Bi1 Sb1 Se1 Te2 (space group Pm), two-dimensional (2D) nanosheet, 2-layer-thick film by HSE06 → calculated band gap 0.73 eV
CaSO4 (space group F-43m), (110) surface, 6.0 Å film by PBE0@PBE → calculated band gap 7.64 eV
α-arsenic, two-dimensional (2D) nanosheet, 2-layer-thick film by HSE06 → calculated band gap 0.35 eV; vs measured: bulk As (grey amorphous): band gap 1.2 eV (300 K)
Ge1 O7 Si1 Y2 (space group Cm) by LDA → calculated band gap 4.39 eV
lithium aluminate (space group P4/mmm) by HSE06@PBE → calculated band gap 5.87 eV
2H-gallium arsenide by HSE06@PBE → calculated band gap 1.12 eV; vs measured: GaAs (zincblende, F-43m): band gap 1.43 eV
InGa2N3 (space group Cmc21), (100) surface, 5.0 Å film by HSE06@PBE → calculated band gap 2.24 eV
Zn4SeS3 (space group Cm) by GLLB-SC → calculated band gap 3.23 eV